{"formula": "substrate-free ZrO2 film with a thickness of 8 cation layers, cut parallel to the (011) plane of the polar Pca21 crystal", "case": "c as the polar axis, O exchanged for F on the negative surface and F⁻ adsorbed on the positive surface, 3 of each per 1×2 cell of area 76 Å²", "xc": "r2SCAN+rVV10", "remark": "not checked against measurements; it may have no barrier to the lower form; only metastable", "⟨M–O⟩ bond length of 3-coordinated O at the positive polar (P⁺) termination [angstrom]": 2.12, "average net atomic charge (Bader) of oxygen with 3 cation neighbors at the polarization's positive face [e]": -1.29}
{"formula": "Zn/Nb-substituted SrTiO3 in the perovskite structure (1 Ti-site Zn and 2 Ti-site Nb per 8 f.u.)", "case": "lowest-energy configuration found, zero stress, space group P1, pseudocubic axes with a ≤ b ≤ c", "xc": "GGA-PBEsol", "remark": "the same calculation in PBEsol on the r2SCAN+rVV10 structure missed its lab check; functionals give different space groups", "ion-clamped dielectric constant in the a direction": 5.76, "b-axis optical permittivity": 5.75, "electronic (ion-clamped) permittivity along c": 5.68}
{"formula": "zinc-blende SiC", "case": "Ti_{i}", "xc": "r²SCAN", "remark": "the spin is unsure; a lower state may be missing", "number of unpaired electrons in the +4 charge state": 0.0, "number of unpaired electrons in the +3 charge state": 1, "on-site magnetic moment of Ti in the +3 charge state, integrated over the PAW sphere [μB]": 0.28}
{"formula": "one N atom replacing one O atom in amorphous In-Ga oxide (In:Ga atomic ratio 3:1)", "case": "site: O, original bonds: O–Ga 1.93 Å, O–Ga 1.93 Å, O–In 2.13 Å", "xc": "r²SCAN", "remark": "a learned potential made the glass; not checked against measurements, and a related check on crystals missed; the RPA puts such levels lower in energy; one site in one model", "transition level ε(1-/1+) measured down from the CBM [eV]": 0.19}
{"formula": "H_i in amorphous InGaZnO4", "case": "mean value over samples", "xc": "HSE06 + transition-state theory with r2SCAN prefactors", "remark": "a learned potential made the glass; the activation energy is too high, to judge by measurements", "log10 of the defect diffusivity in cm²/s, charge +1, 100 °C": -19.0, "log10 of the defect diffusivity in cm²/s, charge +1, 200 °C": -15.2, "log10 of the defect diffusivity in cm²/s, charge +1, 300 °C": -12.8, "log10 of the defect diffusivity in cm²/s, charge +1, 400 °C": -11.1}
{"formula": "N impurity in a Σ3(110) twist boundary of BCC Mo", "case": "number of solute atoms per unit GB area = 1.19 nm⁻²", "xc": "GGA-PBEsol", "remark": "the same calculation in r2SCAN missed its lab check", "energy change on moving the solute from its most stable bulk Mo site to the most stable segregation site (negative if bound) [eV]": -1.35}
{"formula": "the reaction CH2C(C)CH* → CH2CC* + CH* on Ru(0001) precovered with 3.9 CN per nm²", "case": "1.02 nm² cell", "xc": "r2SCAN+rVV10//rev-vdW-DF2", "remark": "not checked against measurements; the layer rearranges into a higher form than its reference, and a lower one may exist", "reaction energy relative to isolated adsorbed species, without coadsorbate interactions [eV]": -0.47}
{"formula": "adsorbed CF4 on fluorinated monoclinic-phase HfO2(001) with a bridging F density of 7.6 nm⁻²", "case": "associative (non-dissociative) adsorption at 0.95 nm⁻²", "xc": "r2SCAN+rVV10", "remark": "one of several forms of this termination; the surface is metastable, as it has a lower form", "net atoms-in-molecules (Bader) charge on the adsorbate [e]": 0.00, "vacuum level shift upon adsorption [eV]": -0.35}
{"formula": "amorphous multicomponent oxide with In, Ga and Zn cations in a mole ratio of 4:2:3", "case": "Ga atom (bonded to 6 O; to 5 O without the defect; 3.86 Å from the defect) at interstitial H (charge -1; as H on metal; nearest metals Zn at 1.6 Å, Zn at 2.0 Å, Ga at 2.5 Å, In at 3.2 Å and In at 3.2 Å)", "xc": "HSE06 on r2SCAN geometries", "remark": "such values missed their lab check; a learned potential made the glass; usually not the lowest form at this charge", "gallium-71 quadrupolar coupling C_Q [MHz]": 20.8}
{"formula": "H-terminated Si(100)-(2×1) with one H per dimer atom", "case": "reaction Si-H* + GaMe3 → Si-GaMe2* + CH4 (ligand exchange on a hydrogen-ended surface), 1.18 nm² surface cell", "xc": "ωB97M-V//r2SCAN+rVV10 with a CCSD(T) cluster correction", "remark": "not checked against measurements", "E_a (relative to the adsorbed state) [eV]": 1.31, "energy of the transition state above the separated reactants [eV]": 0.82, "reverse barrier from the adsorbed products [eV]": 1.93, "maximum uphill energy along the full pathway through desorption, from any state to any later one [eV]": 1.31}
{"formula": "ligand substitution in aqueous medium ([TaO(OH)3(H2O)2] + C4H7NO4 ⇄ [Ta(C4H5NO4)(OH)3] + 3 H2O)", "case": "ligand, in any protonation state: iminodiacetate", "xc": "r2SCAN-D4/SMD//B3LYP-D4 with 12 explicit outer waters", "remark": "not checked against measurements, and ωB97M-V/SMD's mean absolute error on binding constants is 1.8 log units", "log K value for the reaction at 25 °C": 4.3}
{"formula": "amorphous SiO2 surface bearing 4.1 OH groups per nm²", "case": "reaction O-H* + MoO2Cl2 → O-MoO2Cl* + HCl at a full inhibitor layer of hexamethyldisilazane (bound by SiMe3(NHSiMe3) + H* → SiC3H9* + SiC3H11N; 2.8 per nm²), 1.45 nm² surface unit cell, gas-phase pressure of 10 Pa", "xc": "transition-state theory on rev-vdW-DF2//r2SCAN+rVV10", "remark": "not checked against measurements; one patch of a glass that a learned potential made; the slab has a lower form; with estimated vibrations", "Arrhenius E_a of the reaction from the adsorbed state at 400 °C [eV]": 1.19, "log10[k(400 °C)/s⁻¹] for the adsorbed precursor state reacting": 2.5, "decadic logarithm of the reverse reaction rate constant, k in s⁻¹, at 400 °C": 7.9, "log10 of the reactive uptake coefficient at 400 °C": -12.6}
{"formula": "hexagonal GaN", "case": "F_{i}–Al_{Ga} center, lowest formation energy configuration for each q", "xc": "r²SCAN", "remark": "not checked against measurements", "relaxation volume at charge +1, Fermi level at the top of the valence band [Å3]": 9.6, "relaxation volume (charge state +1, electron reservoir at the CBM) [Å3]": 15.3, "strain derivative of the defect formation energy, dE_f/dε, for biaxial tension in the (001) plane, q = +1, E_F at the VBM [meV/%]": -83, "dE_f/dε for uniaxial stress ∥ [100] (ε > 0 in tension, q = +1, E_F = E_VBM, min. over orientations) [meV/%]": -34, "max. dE_f/dε over orientations (uniaxial stress ∥ [100], tensile ε > 0, q = +1, E_F = E_VBM) [meV/%]": -16}
{"formula": "bare Cu2O(111)", "case": "ordered monolayer of the phosphonic acid C12H11O3P (R-PO(OH)2 → RPO3H* + H*, R = biphenyl-4-yl, H* on a surface anion), 3.23 molecules per nm², 1 per cell", "xc": "r2SCAN+rVV10 on rev-vdW-DF2 geometries", "remark": "this kind of calculation missed its lab check; such changes were mostly too negative; a non-stoichiometric surface may be more stable; includes a rearrangement of the surface", "change in work function after coating, taken as the vacuum-level step with band bending neglected [eV]": -0.91}
{"formula": "a single Ru adatom on W(100)", "xc": "transition-state theory on PBEsol with r2SCAN+rVV10's prefactor", "remark": "the same calculation in r2SCAN+rVV10 missed its lab check on barriers", "jump rate per path in the next-easiest direction after the easiest at 25 °C [s⁻¹]": 2.1e-17, "jump rate per path in the next-easiest direction after the easiest at 100 °C [s⁻¹]": 1.5e-11, "jump rate per path in the next-easiest direction after the easiest at 250 °C [s⁻¹]": 6.6e-05, "jump rate per path in the next-easiest direction after the easiest at 400 °C [s⁻¹]": 0.32}
{"formula": "gas-phase reaction CrO2(OH)2 → CrO2(OH) + OH", "xc": "a collision-limit estimate on PBE0-D3(BJ)", "remark": "not checked against measurements", "maximum possible log10 k∞ at 200 °C, k∞ in s⁻¹": -16.4, "maximum possible log10 k∞ at 300 °C, k∞ in s⁻¹": -10.3, "maximum possible log10 k∞ at 400 °C, k∞ in s⁻¹": -6.0}
{"formula": "complex formed between Al(CH3)3 and Si(OCH3)(OSiH3)3 in the gas phase before they react to yield Al(CH3O)(CH3)2 and Si(CH3)(OSiH3)3", "case": "singlet; second reactant: a molecular model of a methoxy group; surface modeled: silica", "xc": "ωB97M-V//ωB97X-D3(BJ)", "remark": "not checked against measurements", "relative enthalpy ΔH at 298 K (isolated reactants taken as zero) [kJ/mol]": -79.4}
{"formula": "single gas-phase pair of neutral Sb and Au atoms", "case": "lowest electronic state identified", "xc": "scalar-relativistic r2SCAN", "HOMO eigenvalue at an interatomic distance of 0.9 Å [eV]": -6.44, "HOMO eigenvalue at an interatomic distance of 1 Å [eV]": -6.69, "HOMO eigenvalue at an interatomic distance of 1.1 Å [eV]": -6.04, "HOMO eigenvalue at an interatomic distance of 1.2 Å [eV]": -5.28, "HOMO eigenvalue at an interatomic distance of 1.3 Å [eV]": -5.20, "HOMO eigenvalue at an interatomic distance of 1.4 Å [eV]": -5.66}
{"formula": "Σ17 (410)[001] symmetric tilt grain boundary in rutile TiO2", "xc": "HSE", "remark": "not checked against measurements; may depend on the cell's size", "separation energy [J/m^2]": 0.68}
{"formula": "Aurivillius-phase Ta2Bi2SrO9", "sg": "No. 36", "case": "K_{Bi}", "xc": "HSE", "remark": "this charge state isn't settled", "shortest K–O bond length, q = -2 [angstrom]": 2.65, "displacement of K from the lattice site in charge state -2 [angstrom]": 0.57}
{"formula": "gas-phase reaction AlMe2Cl(PH3) → AlMe2Cl + PH3", "xc": "a collision-limit estimate on r2SCAN-D4//PBE0-D3(BJ)", "remark": "not checked against measurements", "maximum possible log10 k∞ at 200 °C, k∞ in s⁻¹": 11.5, "maximum possible log10 k∞ at 300 °C, k∞ in s⁻¹": 12.4, "maximum possible log10 k∞ at 400 °C, k∞ in s⁻¹": 13.0}
{"formula": "an In vacancy with added 2 H near the interface of amorphous HfO2 on amorphous In3GaZn2O8", "case": "3.2 Å into the amorphous In3GaZn2O8 from interface 1", "xc": "HSE", "remark": "one site in one model; includes a wider rearrangement of the stack; not checked against measurements", "binding energy of 2 H relative to free atoms (positive = bound), in charge state 0 before and after [eV]": 8.31}
{"formula": "gas-phase reaction BMe2(tBu) → BMe2 + tBu", "xc": "CCSD(T)//PBE0-D3(BJ)", "remark": "not checked against measurements", "BDE at 298 K [kJ/mol]": 393.5}
{"formula": "gas-phase silylation Ni(CH2CHCH2)Cp + SiH4 → Ni(SiH3)Cp + CH3CHCH2", "xc": "PBE0-D3(BJ)//ωB97X-D3(BJ)", "remark": "not checked against measurements; part of the path wasn't followed, so the barrier may be higher", "enthalpy of the singlet transition state relative to the separated reactants at 298 K [kJ/mol]": 69.5}